* Ti10VSb5 (space group C2), neutral V-on-Sb antisite (next to 10 Ti), 32-atom cell, from the pure elements: LDA (remark: doubtful: it includes the strain energy of another functional's geometry) formation enthalpy 2.54 eV
* rhombohedral Al₅PSb₄(112̄0) slab (space group R3m), 4.3 Å thin film: HSE06 calculated VBM–CBM gap 2.19 eV
* Eu₂Sn₂O₇ pyrochlore, neutral oxygen vacancy (VO) (next to 4 Eu), supercell size: 44 atoms: HSE06 total spin magnetic moment of the cell 50 μ_B, highest spin moment of any atom 6.207 μ_B
* trigonal Pb₃Hf₂SnO₉ (space group P3m1), neutral hafnium vacancy (VHf) (site 2 of 2), supercell size: 30 atoms: PBEsol (remark: doubtful: the moment doesn't fit the electron count, so bands are partly filled on this k-mesh) total spin magnetic moment of the cell 2.75 μ_B, highest spin moment of any atom 0.743 μ_B
* sigma-Ni₂P₂O₇, neutral nickel vacancy (VNi), 44-atom supercell, referenced to the pure elements: r2SCAN (remark: not the ground state) formation enthalpy 4.76 eV
* D022 NbAl₃ (space group I4/mmm), zirconium incorporated on the aluminum sublattice (ZrAl) (site 1 of 2), 1 in every 27 substituted: r2SCAN average DOS within approximately ±0.4 eV of the Fermi level 0.185 states/eV per atom
* CaCu5-type SrPt₅, neutral platinum vacancy (VPt) (6-fold site), supercell size: 36 atoms: r2SCAN average DOS within approximately ±0.4 eV of the Fermi level 0.668 states/eV per atom
* monoclinic GeSi₂C₃ (space group Cm): GFN1-xTB (tight binding) calculated maximum bandgap in the neighbourhood of the Fermi energy 1.177 eV, calculated energy gap between occupied and unoccupied states 1.177 eV
* monoclinic WHfSiGe₃ (space group C2): r2SCAN lattice parameter along the a axis 4.935 Å, b-axis lattice constant 8.951 Å, unit-cell parameter c 5.006 Å, crystal density 10.50 g cm⁻³, average nearest-neighbor distance 2.580 Å, avg. distance from Hf to its 14 NNs 2.969 Å
* trigonal Sr₆Rh₂Ag(112̄0) slab (space group P3̄1m), 7.4 Å thin film: HSE06 calculated VBM–CBM gap 0.00 eV
* cubic CeO (space group Fm3̄m), neutral interstitial hydrogen (Hᵢ), Ce-rich environment, 32 atoms per supercell: HSE06 (remark: doubtful: it includes the strain energy of another functional's geometry) formation enthalpy 0.46 eV
* tetragonal Ba₂Sr₂Bi₂S (space group I4/mmm): SOGGA electron effective mass m* 0.18 m_e
* tetragonal CaZrP(100) slab (space group P4/nmm), 18.5 Å thin film: r2SCAN surface energy 1.27 J m-2
* tetragonal W₃Mo(100) slab (space group P4/nmm), 4.7 Å thin film: PBEsol surface energy 4.21 J m-2
* rhombohedral RbCrSe₂ (space group R3m): PBEsol+DMFT maximum long-time d-shell magnetic moment in the paramagnetic phase 3.275 μ_B, max. instantaneous d moment 3.465 μ_B
* Zr3TiO8 (space group P-43m), Bi substituting for Ti, 1 in 4: PBEsol total spin magnetic moment of the cell 1 μ_B, highest spin moment of any atom 0.148 μ_B
* Si2GeSn (space group P2/m), (100) surface, 20.0 Å film, hydrogen-capped: r²SCAN+rVV10 calculated VBM–CBM gap 0.21 eV
* monoclinic Sr₄Ca₃Zn₂ (space group C2/m): SevenNet-l3i5 (machine-learned potential) (remark: doubtful: it relaxed to a cell whose proportions differ from the given one's by over 8%; without LO-TO splitting) highest-frequency Γ mode without LO–TO splitting 177 cm-1
* Ba4Mg5La (space group P4/mmm): HSE06 (remark: doubtful) average DOS within approximately ±0.2 eV of the Fermi level 0.814 states/eV per atom
* tetragonal Sc₄IrBi₂(101) slab (space group I4/mcm), 12.3 Å thin film: LDA (remark: doubtful: it includes the strain energy of another functional's geometry) surface energy 1.34 J m-2
* wurtzite CdTe (space group P63mc), (10-10) surface, 7.9 Å film: PET-OMat-S (machine-learned potential) surface energy 0.17 J m-2
* rhombohedral ZnPbF₆(112̄0) slab (space group R3̄), 13.1 Å thin film: PBEsol surface energy 0.55 J m-2
* monoclinic Ir₂RhAl₄ (space group P2/m): PET-MAD-S 1.6 (machine-learned potential) mean atomic volume 14.8 Å3/atom
* LaBiO4, (001) film, about 10 Å thick (on the ordered crystal's own axes): HISS E_vac − E_CBM 4.83 eV
* orthorhombic Mg₈Au₃Sn₂(010) slab (space group Cmmm), 6.8 Å thin film: HSE06 calculated VBM–CBM gap 0.00 eV
* cubic Mg₂C (space group Fm3̄m), cadmium incorporated on the magnesium sublattice (CdMg), 1 in every 32 substituted: r2SCAN lattice parameter along the a axis 5.434 Å, average distance from the dopant site to its 4 nearest neighbors 2.454 Å, ΔV_atom/V_atom 0.655 %
* tetragonal Cd₅S₄Te(100) slab (space group I4̄m2), 6.3 Å thin film: HSE06 calculated VBM–CBM gap 1.89 eV [measured: CdS0.8Te0.2 (alloy, wurtzite, P63mc): optical gap 2.0 eV (film, direct allowed transition, optical transmission)]
* trigonal Ca₂Au₂AsSb(112̄0) slab (space group P3m1), 9.0 Å thin film: r2SCAN (remark: doubtful: it includes the strain energy of another functional's geometry) surface energy 0.59 J m-2
* pyrite-type GeN₂(001) slab, 11.7 Å thin film: HSE06 calculated smallest valence-to-conduction band gap at the same k-point 2.929 eV
* Mg4RhNi (space group P4/mmm), neutral Rh vacancy, 24-atom cell, from the pure elements: MS-PBEl (remark: doubtful: it includes the strain energy of another functional's geometry) formation enthalpy 1.58 eV
* orthorhombic Ni₂HfSi(001) slab (space group Pmma), 18.1 Å thin film: PBEsol surface energy 2.70 J m-2
* monoclinic Bi₂AsS₂ (space group C2/m): PBEsol mean atomic volume 24.8 Å3/atom